{"compound": "Li₂NiSn₂", "space_group": "I4₁/amd", "method": "DFT (r2SCAN)", "V/N [Å³ per atom]": 18.0}
{"compound": "Nb2W3", "space_group": "I4/mmm", "method": "r2SCAN+rVV10", "intermediate principal plasma energy normalized to the largest": 1, "solar absorption efficiency of a flat surface [%]": 35, "light transmittance τv of a layer of thickness 10 nm under daylight illumination [%]": 19, "quasi-static Q_LSPR (−ε1/ε2) at 633 nm": 0.13, "spectral reflectance at 633 nm [%]": 59, "polarised reflectance contrast ΔR at 633 nm [points]": 0}
{"compound": "RbGe", "space_group": "I4₁/acd", "method": "DFT (r2SCAN)", "lattice thermal conductivity κa at 300 K from r2SCAN BTE calculations [W/(m·K)]": 0.40, "BTE-calculated b-direction phonon thermal conductivity κph at 300 K in r2SCAN [W/(m·K)]": 0.40, "κL,c(300 K) from DFT (r2SCAN) + phonon BTE [W/(m·K)]": 0.35, "mean free path above which phonons carry half of the heat at 300 K (Boltzmann transport, r²SCAN) [nm]": 10.0, "directionally averaged lattice thermal conductivity κl at 300 K for a monoisotopic composition (Peierls–Boltzmann equation, r2SCAN) [W/(m·K)]": 0.38, "Γ_4ph/Γ_total of heat-carrying phonons at 300 K (r2SCAN, BTE) [%]": 11.3}
{"compound": "Nb₂CrB₂", "space_group": "P4/mbm", "method": "DFT (r2SCAN)", "V/N [Å³ per atom]": 11.4}
{"compound": "AgZnInTe₃", "space_group": "I-42d", "method": "DD-RSH-CAM with spin-orbit coupling", "computed excess of the smallest direct bandgap over the fundamental bandgap at the DD-RSH-CAM level [eV]": 0.00}
{"compound": "(111)-oriented α-CdP₂ surface", "method": "r2SCAN+rVV10", "remark": "may be polar", "surface energy [J/m^2]": 0.81}
{"compound": "Ca3CdO4", "space_group": "Cmmm", "method": "r2SCAN+rVV10", "total magnetic moment per atom [μ_B/atom]": 0.00}
{"compound": "GaRuO₄", "space_group": "P2₁/c", "method": "DFT (r2SCAN)", "density ρ [g cm⁻³]": 6.29, "decomposition energy ΔEd (compound minus competing phases) [meV atom⁻¹]": 5, "cohesive energy per atom [eV atom⁻¹]": 4.88}
{"compound": "AlSiCN", "space_group": "P3m1", "method": "Slack's formula on r2SCAN's elastic constants", "phonon thermal conductivity at T = 300 K (Slack model) [W/(m·K)]": 128.9}
{"compound": "NaSnI3", "space_group": "Cmc21", "method": "HSE06+D3", "computed lowest direct bandgap [eV]": 2.71, "density ρ [g cm⁻³]": 4.72, "decomposition energy ΔEd (compound minus competing phases) [meV atom⁻¹]": 34}
{"compound": "ZrCuSiAs-type LaZnAsO", "method": "DFT (r2SCAN)", "density ρ [g cm⁻³]": 6.44, "decomposition energy ΔEd (compound minus competing phases) [meV atom⁻¹]": -130, "cohesive energy per atom [eV atom⁻¹]": 4.86}
{"compound": "La₃InTe₆", "space_group": "Cmc2₁", "method": "DFT (r2SCAN)", "computed lowest direct bandgap [eV]": 1.44}